{"formula": "Ho2NiB4O10", "sg": "No. 14", "case": "at 600 K", "xc": "r2SCAN+U", "cubic anharmonicity of the forces at classical thermal amplitudes as a percentage of the harmonic term": 15, "percentage share of four-phonon interactions in the scattering of heat-conducting phonons": 7, "coherences' conductivity κC as a percentage of total lattice thermal conductivity": 17}
{"formula": "K2CdPb", "sg": "No. 63", "case": "at 300 K", "xc": "DFT-r2SCAN", "cubic anharmonicity of the forces at classical thermal amplitudes as a percentage of the harmonic term": 28, "percentage share of four-phonon interactions in the scattering of heat-conducting phonons": 12, "coherences' conductivity κC as a percentage of total lattice thermal conductivity": 11}
{"formula": "SbP5", "sg": "No. 8", "case": "at 600 K", "xc": "r2SCAN+rVV10", "cubic anharmonicity of the forces at classical thermal amplitudes as a percentage of the harmonic term": 21, "percentage share of four-phonon interactions in the scattering of heat-conducting phonons": 18, "coherences' conductivity κC as a percentage of total lattice thermal conductivity": 4}
{"formula": "Li4Sr3Ge2N6", "sg": "No. 12", "case": "at 300 K", "xc": "DFT-r2SCAN", "cubic anharmonicity of the forces at classical thermal amplitudes as a percentage of the harmonic term": 18, "percentage share of four-phonon interactions in the scattering of heat-conducting phonons": 11, "coherences' conductivity κC as a percentage of total lattice thermal conductivity": 15}